- IrNiCu2Al4 [Cmm2]: r2SCAN meta-GGA density of states within about 0.4 eV of the Fermi energy 0.272 states/eV per atom
- HfZrNi2Ge4 [P4mm], Y-for-Zr substitution (YZr), site fraction 1/4: optB88-vdW density of states within about 0.4 eV of the Fermi energy 0.609 states/eV per atom
- Ta2NbIr [P42/mmc], neutral Ta vacancy, 32-atom cell: OFR2 density of states within about 0.4 eV of the Fermi energy 0.670 states/eV per atom
- LaRuPd2Al4 [R-3m]: HSE12s density of states within about 0.4 eV of the Fermi energy 0.336 states/eV per atom
- Co8Ge [I4/mmm], neutral Co vacancy (VCo) (next to 11 Co and 1 Ge), supercell size: 27 atoms: r2SCAN meta-GGA density of states within about 0.4 eV of the Fermi energy 0.771 states/eV per atom, DOS spin polarization near EF -62.88 %, cell spin magnetic moment 41.01 Bohr magnetons, largest atomic spin magnetic moment 1.921 Bohr magnetons
- Sr2Ir3AuGa4 [C222], Ge-for-Ga substitution (GeGa) (site 1 of 3), site fraction 1/12: r2SCAN meta-GGA density of states within about 0.4 eV of the Fermi energy 0.455 states/eV per atom
- tetragonal iron disilicide, Sb-for-Si substitution (SbSi), site fraction 1/36: DFT (PBEsol) density of states within about 0.4 eV of the Fermi energy 0.445 states/eV per atom
- Ti5MnIr6 [P2/m]: HISS (remark: not the ground state) density of states within about 0.4 eV of the Fermi energy 0.310 states/eV per atom, DOS spin polarization near EF -11.84 %, largest atomic spin magnetic moment 4.313 Bohr magnetons
- HfTaS2Se2 [P3m1]: r2SCAN-L density of states within about 0.4 eV of the Fermi energy 0.352 states/eV per atom
- V3CrAl5 [Imm2]: r2SCAN meta-GGA (remark: doubtful) density of states within about 0.4 eV of the Fermi energy 0.478 states/eV per atom, DOS spin polarization near EF 0.23 %, GH 78.59 GPa, aggregate Young's modulus Y (VRH) 188.8 GPa, maximum zone-centre phonon frequency ω_max of the modelled cell 353.3 1/cm, largest atomic spin magnetic moment 3.228 Bohr magnetons
- HfMoSn2Se8 [C2/m]: r2SCAN meta-GGA (remark: not the ground state) density of states within about 0.4 eV of the Fermi energy 0.372 states/eV per atom, DOS spin polarization near EF 41.42 %, largest atomic spin magnetic moment 1.620 Bohr magnetons
- Ge2Si7C [R3m]: DFT (PBEsol) (remark: doubtful: it relaxed to a cell whose proportions differ from the given one's by over 8%) density of states within about 0.4 eV of the Fermi energy 0.103 states/eV per atom
- AlB2-type scandium diboride, Sn-for-Sc substitution (SnSc), site fraction 1/8: DFT-LDA density of states within about 0.4 eV of the Fermi energy 0.308 states/eV per atom
- Ti3Rh2NiGaAl2 [Amm2], Nb substituting for Ti (site 1 of 2), 16.7% Nb: DFT-LDA density of states within about 0.4 eV of the Fermi energy 0.593 states/eV per atom
- Ti3Ta2Al2C3 [R3m]: vdW-DF2 density of states within about 0.4 eV of the Fermi energy 0.358 states/eV per atom
- V6IrAu [Pm-3], neutral Au on the vanadium site (Au_V), supercell size: 32 atoms: MS0 density of states within about 0.4 eV of the Fermi energy 0.947 states/eV per atom